Task: estimate the HSE result for Ta2Mo3VC3 in P3m1.
Answer: V/N 12.5 Å3/atom

Q: What does GGA-PBEsol give for PbSnRh10 in C2/m?
A: The V/N is 14.6 Å3/atom.

Q: What does GGA-PBEsol give for Cu3Ta in P63/mmc?
A: The V/N is 13.0 Å3/atom.

Q: What does GGA-PBEsol give for Ti3CN2 in I4/mmm?
A: The V/N is 9.5 Å3/atom.

Task: estimate the GGA-PBEsol result for HgMg4SSe4 in R3m.
Answer: V/N 25.9 Å3/atom

Q: What does MACE-MPA-0 (machine-learned potential) give for SnGe in P3m1?
A: The V/N is 28.9 Å3/atom.

Q: What does MACE-MPA-0 (machine-learned potential) give for AlW3Ta4 in Pmmm?
A: The V/N is 16.9 Å3/atom.

Task: estimate the BEEF-vdW result for 2H-SnS2 in P-3m1.
Answer: V/N 25.5 Å3/atom

Q: What does vdW-DF-C09 give for rubidium hexafluorotantalate(V) in Fm-3m (uniaxial [111] strain of +1%)?
A: The V/N is 24.3 Å3/atom.

Task: estimate the GGA-PBEsol result for Ca4NSbTe in Cmcm.
Answer: V/N 25.3 Å3/atom

Q: What does PET-MAD-S 1.6 (machine-learned potential) give for Sn2Be2P3Sb in C2?
A: The V/N is 21.7 Å3/atom.

Q: What does GGA-PBEsol give for Ge3C in P3m1?
A: The V/N is 17.0 Å3/atom.